Computed values

| Compound | Symmetry | Theory | Result |
|---|---|---|---|
| Ni3ScSi2 | No. 191 | r2SCAN | ρ 5.97 g/cc; E_hull (compound itself excluded from the hull) 52 meV atom⁻¹; cohesive energy of the solid 5.26 eV atom⁻¹; total density of states (TDOS) at EF 0.59 per eV per atom |
| Sc3ZnN2 | No. 194 | r2SCAN | ρ 4.42 g/cc; E_hull (compound itself excluded from the hull) 97 meV atom⁻¹; cohesive energy of the solid 5.35 eV atom⁻¹; total density of states (TDOS) at EF 0.50 per eV per atom |
| FeS2Cl5 | P1 | r2SCAN | ρ 1.86 g/cc; E_hull (compound itself excluded from the hull) 36 meV atom⁻¹; cohesive energy of the solid 2.76 eV atom⁻¹ |
| orthorhombic ZnSiN2 | Pna21 | r2SCAN | ρ 4.91 g/cc; cohesive energy of the solid 4.90 eV atom⁻¹ |
| K3SbS3 (potassium thioantimonite) | No. 198 | r²SCAN+rVV10 | ρ 2.69 g/cc; E_hull (compound itself excluded from the hull) -107 meV atom⁻¹; cohesive energy of the solid 3.29 eV atom⁻¹ |
| LiMoO5P | No. 2 | r²SCAN+U | ρ 3.86 g/cc; E_hull (compound itself excluded from the hull) 0 meV atom⁻¹ |
| Ca4ZrN4 | P-1 | r2SCAN | ρ 3.35 g/cc; E_hull (compound itself excluded from the hull) -7 meV atom⁻¹; cohesive energy of the solid 5.01 eV atom⁻¹ |
| Al2BeSiN4 | No. 121 | r2SCAN | ρ 3.25 g/cc; E_hull (compound itself excluded from the hull) 49 meV atom⁻¹; cohesive energy of the solid 5.82 eV atom⁻¹ |